With r2SCAN+rVV10, we obtain for Ba2SrIrO6 (C2/m) a magnetic moment of 0.0 μB per atom. Calculations on BCdGaO4 (I-4) with r²SCAN yield a magnetic moment of 0.0 μB per atom. Calculations on Al35IrN36 (P3m1) with r²SCAN yield a magnetic moment of 0.0 μB per atom. With r²SCAN, we obtain for the Pt-Al-Sn compound Pt6AlSn (P4/mmm) a magnetic moment of 0.0 μB per atom. Calculations on the K-Au-Sn compound KAu3Sn3 (Pmmn) with r²SCAN yield a magnetic moment of 0.0 μB per atom. With HSE06, we obtain for GeNi16O32Ti7 (P-43m) (remark: the magnetic order is undecided) a magnetic moment of 0.0 μB per atom. Calculations on WSi31 (tungsten silicide) (Cm) with r²SCAN (remark: the magnetic order is undecided) yield a magnetic moment of 0.1 μB per atom. With r²SCAN, we obtain for BaGaO7YZn3 (P63mc) a magnetic moment of 0.0 μB per atom. With r²SCAN, we obtain for the Hf-Ti-Al compound HfTiAl (P63/mmc) a magnetic moment of 0.0 μB per atom. Calculations on BrHoMoO4 (C2/m) with r2SCAN+rVV10 (remark: 4f moments left out) yield a magnetic moment of 0.0 μB per atom. Calculations on H2NNa3O3Sn (P-1) with r²SCAN yield a magnetic moment of 0.0 μB per atom. Calculations on β-BiNbO4 with r2SCAN+rVV10 yield a magnetic moment of 0.0 μB per atom.